Crystal; Symmetry; Case; Functional; a_iso(¹⁴N) [MHz]; ¹⁴N anisotropic hyperfine constant b (A∥ = a + 2b) [MHz]; ¹⁴N nuclear quadrupole coupling constant [MHz]; Integrated spin magnetization in the atom's Voronoi volume [electrons]
wurtzite AlN; -; substitutional Ti on the Al site, charge -1, spin 1, about C3v symmetry, nucleus: N with 4 Al at 1.89 Å, 4.26 Å from the atom with the most spin, mean of 6 alike; PBEsol on HSE06 geometries; 0.77; 0.08; -0.16; 0.003
h-BN; P63/mmc; B on N's site next to Mg on B's site, at the measured lattice, charge 0, spin 1/2, about C1 symmetry, nucleus: N with 3 B at 1.44 to 1.45 Å, 3.15 Å from the atom with the most spin, mean of 2 alike; PBEsol on HSE06 geometries; 3.10; 1.16; 0.13; 0.022